DFT results

crystal	case	functional	remark	frozen-geometry 0 → +1 transition level above the valence-band top of orthorhombic HfO2 [eV]	relaxation energy after the vertical transition from charge 0 to +1 [eV]	mass-weighted distortion ΔQ (+1/0) [amu^½ Å]
interstitial H near the interface of orthorhombic HfO2(100) on amorphous SiO2	1.9 Å into the amorphous SiO2 from interface 1, bonded to 1 O at charge +1, bonded to 1 Si at charge -1	HSE06 hybrid DFT	one site in one model; a metastable level; the H stays a proton, with its electrons on the stack's own atoms; this method missed its lab check; includes rebonding	3.08	2.63	9.4